Calculated properties

r²SCAN predicts that Ce2ReOs3 (space group P63/mmc) has a net magnetic moment μ of 0.0 μ_B/atom. r²SCAN predicts that Ag2HfSiO5 (space group Pnma) has a net magnetic moment μ of 0.0 μ_B/atom.